Computed values

monoclinic HfZrO<sub>4</sub> (space group Pc), Hf vacancy defect, polar orthorhombic phase, Hf and Zr in alternate (001) planes, charge -1, spin 1/2, about C1 symmetry, nucleus: Zr with 7 O at 2.05 to 2.33 Å, 4.18 Å from the atom with the most spin by HSE (remark: the state is in doubt; the isotropic part is numerically unsure by about 3 MHz; the isotropic part lacks core polarization) => ⁹¹Zr isotropic hyperfine coupling constant -0.76 MHz
amorphous In-Ga-Zn oxide (In:Ga:Zn = 4:1:1), O atom (bonded to 3 In; to 4 In without the defect; 3.67 Å from the defect) at an O vacancy (charge 0; the missing O was bonded to 4 In; nearest metals In at 1.7 Å, In at 1.9 Å, In at 2.4 Å, In at 2.7 Å and In at 3.5 Å) by LAK on r2SCAN geometries (remark: such values missed their lab check; a learned potential made the glass) => ¹⁷O quadrupolar coupling constant C_Q 2.17 MHz